Calculated properties

[PBEsol] Sn9IrLiK4 [I4mm]: bulk modulus = 13 GPa
[r2SCAN] Ga7SiCN7 [R3m]: bulk modulus = 194 GPa
[r2SCAN+rVV10] LaTeCl [Pnma]: bulk modulus = 62 GPa
[r2SCAN] LiAu3 [Pm-3m]: bulk modulus = 114 GPa
[r2SCAN] Ni4TlPb4Bi8 [Pm]: bulk modulus = 18 GPa
[r2SCAN] CaLaPd6 [P4/mmm]: bulk modulus = 113 GPa
[r2SCAN] SnZr2O2 [I4/mmm]: bulk modulus = 141 GPa
[r2SCAN+rVV10] ZnCd6Sb2Te4 [C2]: bulk modulus = 41 GPa
[r2SCAN] ZrSi [I41/amd]: bulk modulus = 149 GPa
[r2SCAN+rVV10] Ga4NdNaSe8 [Fddd]: bulk modulus = 39 GPa
[PBEsol] CuPt14Ge [R3m]: bulk modulus = 269 GPa
[r2SCAN] InAs3O6 [P21]: bulk modulus = 16 GPa
[r2SCAN] titanium(IV) oxide [Pmmm]: bulk modulus = 175 GPa [measured: TiO2 (rutile, P42/mnm): bulk modulus = 210.6 GPa (298 K, Reuss value from single-crystal elastic constants)]
[r2SCAN+rVV10] GaCrSe3 [R3m]: bulk modulus = 44 GPa
[r2SCAN] Hf4Ge2Si4SbTe [Amm2]: bulk modulus = 111 GPa
[r2SCAN] Au2Ti3B4 [P-3m1]: bulk modulus = 190 GPa
[r2SCAN] AcPdTl [Pnma]: bulk modulus = 69 GPa
[r2SCAN] LiScGeO4 [P4122]: bulk modulus = 140 GPa
[r2SCAN] Yb2ScTaO6 [P21/c]: bulk modulus = 178 GPa
[r2SCAN+rVV10] AlGa2BaLiN4 [P42/m]: bulk modulus = 131 GPa
[r2SCAN] Ta2CS [P63/mmc]: bulk modulus = 203 GPa
[r2SCAN+D4] Al2SiS2 [R-3m]: bulk modulus = 35 GPa
[r2SCAN+rVV10] LiB22N22 [P-1]: bulk modulus = 142 GPa
[r2SCAN] Ca24Sn3PoO32 [Pm-3m]: bulk modulus = 106 GPa
[r2SCAN+rVV10] ZnHg3F4 [P21/c]: bulk modulus = 60 GPa
[r2SCAN] W2Ta5CsSi14N28 [Pm]: bulk modulus = 78 GPa
[r2SCAN+rVV10] Na4BC11(BH4)2 [C2]: bulk modulus = 85 GPa
[r2SCAN] tin(IV) dichloride difluoride [I41/a]: bulk modulus = 6 GPa
[r2SCAN] MoNb4O13 [P1]: bulk modulus = 155 GPa
[r2SCAN] InGa3As4 [P-43m]: bulk modulus = 68 GPa
[r2SCAN] Co15IrPt56 [Cm]: bulk modulus = 248 GPa
[r2SCAN] W2Mg3O10 [Pbcn]: bulk modulus = 132 GPa